Simulation summary

formula & case & method & remark & bond dissociation energy (BDE) at 0 K [eV] \\
\hline
gas-phase dissociation TaCl2(OEt) → TaCl(OEt) + Cl & - & ωB97M-V//ωB97X-D3(BJ) & not checked against measurements; spin-contaminated; a ground state's spin is unsure & 4.71 \\
GeCl(NH2) + NH2 dissociation channel of the isolated GeCl(NH2)2 molecule & - & B2GP-PLYP-D3(BJ)//ωB97X-D3(BJ) & not checked against measurements & 1.42 \\
the gas-phase dissociation Rh(acac)(C2H4) → Rh(C2H4) + acac & acac: acetylacetonato & r2SCAN-D4//ωB97X-D3(BJ) & not checked against measurements & 3.63 \\
dissociation of SnCl3I into SnCl3 and I in the gas phase & - & B2GP-PLYP-D3(BJ)//ωB97X-D3(BJ) & not checked against measurements & 2.45 \\
dissociation of AsClBr2 into AsClBr and Br in the gas phase & - & r2SCAN-D4//ωB97X-D3(BJ) & not checked against measurements & 2.61 \\
the gas-phase dissociation InMe2(O2CH) → InMe2 + O2CH & - & B2GP-PLYP-D3(BJ)//ωB97X-D3(BJ) & not checked against measurements & 4.82 \\
dissociation of ReOF2 into ReF2 and O in the gas phase & - & PBE0-D3(BJ)//ωB97X-D3(BJ) & not checked against measurements & 6.56 \\
the gas-phase dissociation ZrH3 → ZrH2 + H & - & r2SCAN-D4//ωB97X-D3(BJ) & not checked against measurements & 2.97 \\
the gas-phase dissociation OsOCl2 → OsOCl + Cl & - & ωB97M-V//ωB97X-D3(BJ) & not checked against measurements; includes a large, rough spin-orbit shift & 3.71 \\
gas-phase dissociation Ge(tBu)Cl3 → GeCl3 + tBu & - & r2SCAN-D4//ωB97X-D3(BJ) & not checked against measurements & 2.77 \\
Rh(PF3) + CO dissociation channel of the isolated Rh(CO)(PF3) molecule & - & ωB97M-V//ωB97X-D3(BJ) & not checked against measurements & 1.21 \\
gas-phase dissociation Ge(OH)(hfac) → Ge(OH) + hfac & hfac: hexafluoroacetylacetonato & r2SCAN-D4//ωB97X-D3(BJ) & not checked against measurements & 4.21 \\
gas-phase dissociation AlCl2(NMe3) → AlCl(NMe3) + Cl & - & ωB97M-V//ωB97X-D3(BJ) & not checked against measurements & 3.62 \\
gas-phase dissociation TiMeF3 → TiMeF2 + F & - & B2GP-PLYP-D3(BJ)//ωB97X-D3(BJ) & not checked against measurements & 6.03 \\
the gas-phase dissociation SnF(NH2)2 → Sn(NH2)2 + F & - & PBE0-D3(BJ)//ωB97X-D3(BJ) & not checked against measurements & 3.15 \\
dissociation of AlH2I into AlH2 and I in the gas phase & - & r2SCAN-D4//ωB97X-D3(BJ) & not checked against measurements & 3.55 \\
ReO2 + OH dissociation channel of the isolated ReO2(OH) molecule & - & CCSD(T)//ωB97X-D3(BJ) & not checked against measurements; some of this molecule's thresholds have a large triples correction & 5.22 \\
splitting of TiS(g) into atomic titanium and atomic sulfur & - & CCSD(T)//ωB97X-D3(BJ) & not checked against measurements; some of this molecule's thresholds have a large triples correction; a ground state's spin is unsure & 4.56 \\
dissociation of NH2Br into NH2 and Br in the gas phase & - & r2SCAN-D4//ωB97X-D3(BJ) & not checked against measurements & 2.06 \\
gas-phase dissociation ZrCl3(OSiMe3) → ZrCl3 + OSiMe3 & - & r2SCAN-D4//ωB97X-D3(BJ) & not checked against measurements & 5.63 \\
the gas-phase dissociation SiF2Cl → SiFCl + F & - & r2SCAN-D4//ωB97X-D3(BJ) & not checked against measurements & 4.86 \\
gas-phase dissociation SiF(NMe2)3 → Si(NMe2)3 + F & - & B2GP-PLYP-D3(BJ)//ωB97X-D3(BJ) & not checked against measurements & 6.96 \\
dissociation of PH2 into PH and H in the gas phase & - & ωB97M-V//ωB97X-D3(BJ) & not checked against measurements & 3.30 \\
gas-phase dissociation TiCl2(OtBu) → TiCl(OtBu) + Cl & - & r2SCAN-D4//ωB97X-D3(BJ) & not checked against measurements & 4.91 \\